NiAs-type NbS (space group P63/mmc) (+3% biaxial strain in the (0001) plane, other dimensions held) was studied in CHGNet 0.3.0 (machine-learned potential), where its energy relative to the unstrained cell equals 27.04 meV/atom and its mean in-plane stress, positive in tension equals 7.119 GPa.